DFT results

| Formula | Symmetry | Case | Method | Remark | m_e* [m₀] |
|---|---|---|---|---|---|
| SrSe | Fm-3m | - | DFT-LDA | - | 0.36 |
| KCr3O8 | No. 12 | -1% uniaxial strain along [001] | GGA-PBEsol | doubtful: the gap is so narrow that the bands may be inverted | 1.04 |